Simulation summary

crystal & system & method & remark & result \\
\hline
bare α-Al$_{2}$O$_{3}$(0001) slab & ordered monolayer of the phosphonic acid C2H7O3P (R-PO(OH)2 → RPO3H* + H*, R = ethyl, H* on a surface anion), 3.41 × 10¹⁴ molecules/cm², 2 per cell & rev-vdW-DF2 & not checked against measurements; protons moved, so the layer isn't quite the equation's product; includes a rearrangement of the surface & average reaction energy per adsorbate (uncoated surface and gas as reference, negative = favourable) -3.77 eV; area-normalised energy of reaction between the uncoated substrate and the vapour (negative when exothermic) -12.9 eV/nm² \\
clean copper (111) surface & ordered monolayer of the phosphonic acid C8H19O3P (R-PO(OH)2 → RPO3* + H2, R = octyl), 5.21 × 10¹⁴ molecules/cm², 2 per cell & optB88-vdW on rev-vdW-DF2 geometries & not checked against measurements; includes a rearrangement of the surface & average reaction energy per adsorbate (uncoated surface and gas as reference, negative = favourable) -1.51 eV \\
clean molybdenum (110) surface & ordered monolayer of the sulfonic acid C12H26O3S (R-SO3H → RSO3* + ½ H2, R = dodecyl), 4.77 × 10¹⁴ molecules/cm², 1 per cell & optB88-vdW on rev-vdW-DF2 geometries & not checked against measurements & average reaction energy per adsorbate (uncoated surface and gas as reference, negative = favourable) -3.99 eV \\
bare monoclinic HfO2(001) & ordered monolayer of the thiol C10H5F17S (R-SH → RS* + H*, R = 1H,1H,2H,2H-perfluorodecyl, H* on a surface anion), 2.53 molecules per nm², 2 per cell & rev-vdW-DF2 & not checked against measurements & average reaction energy per adsorbate (uncoated surface and gas as reference, negative = favourable) -2.30 eV; area-normalised energy of reaction between the uncoated substrate and the vapour (negative when exothermic) -5.8 eV/nm² \\
clean ruthenium (0001) surface & ordered monolayer of the phosphonic acid C8H19O3P (R-PO(OH)2 → RPO3* + H2, R = octyl), 3.17 × 10¹⁴ molecules/cm², 1 per cell & BEEF-vdW on rev-vdW-DF2 geometries & not checked against measurements & average reaction energy per adsorbate (uncoated surface and gas as reference, negative = favourable) -1.89 eV; substrate work function before coating 5.23 eV \\
bare W(110) & ordered monolayer of the phosphonic acid C12H27O3P (R-PO(OH)2 → RPO3* + H2, R = dodecyl), 3.54 molecules per nm², 1 per cell & rev-vdW-DF2 & not checked against measurements & average reaction energy per adsorbate (uncoated surface and gas as reference, negative = favourable) -4.25 eV; area-normalised energy of reaction between the uncoated substrate and the vapour (negative when exothermic) -15.0 eV/nm²; substrate work function before coating 5.07 eV \\
bare Cu$_{2}$O(111) surface & ordered monolayer of the phosphonic acid C11H26NO3P (R-PO(OH)2 → RPO3H* + H*, R = 11-aminoundecyl, H* on a surface anion), 3.23 × 10¹⁴ molecules/cm², 1 per cell & BEEF-vdW on rev-vdW-DF2 geometries & not checked against measurements; a non-stoichiometric surface may be more stable; includes a rearrangement of the surface & average reaction energy per adsorbate (uncoated surface and gas as reference, negative = favourable) -2.79 eV \\
bare TiN(100) surface & ordered monolayer of the phosphonic acid C10H6F17O3P (R-PO(OH)2 → RPO3H* + ½ H2, R = 1H,1H,2H,2H-perfluorodecyl), 3.74 × 10¹⁴ molecules/cm², 2 per cell & r2SCAN+rVV10 on rev-vdW-DF2 geometries & not checked against measurements & average reaction energy per adsorbate (uncoated surface and gas as reference, negative = favourable) -4.02 eV; substrate work function before coating 2.78 eV \\